Calculated properties

manganese zinc nitride (MnZn2N3) (space group Cmc2_1), (100) surface, 14.1 Å thin film by HSE03 (remark: not the ground state) => max. atomic spin moment m_s 1.975 Bohr magnetons
WMo3Se4Te4, isolated sheet by r2SCAN (remark: doubtful) => conduction band minimum below the vacuum level 4.33 eV